Calculated properties

the reaction CH3C(CH)CHC(CH)CH3* → CH3C(C)CHC(CH)CH3* + H* on Ru(10-15); rev-vdW-DF2 (remark: this method missed its lab check); activation energy from the adsorbed reactant: 0.25 eV
*COOH → *COH + *O over Mo(110); rev-vdW-DF2 (remark: this method missed its lab check); activation energy from the adsorbed reactant: 0.31 eV
reaction Si(CH3)3(OC(CF3)(CHC(CF3)(O)))* → hfac* + Si(CH3)3* on Ir(111), hfac: hexafluoroacetylacetonate; rev-vdW-DF2 (remark: this method missed its lab check); activation energy from the adsorbed reactant: 1.16 eV; saddle-point energy with respect to the gaseous reactant: -0.92 eV
dissociation of adsorbed Rh(CH3C(O)CHC(CH2)O)(C2H4)2 into adsorbed Rh(C2H4)2 and adsorbed CH3C(O)CHC(CH2)O on Rh(211); r2SCAN+rVV10//rev-vdW-DF2 (remark: the same calculation in rev-vdW-DF2 missed its lab check; the slab's lower magnetic state isn't used); activation energy from the adsorbed reactant: 0.89 eV